DFT results

Within optPBE-vdW, CoPd2Ge4 (C2/m) is found to have an electronic DOS in a window of about ±0.2 eV centered on the Fermi energy of 0.399 states/eV per atom.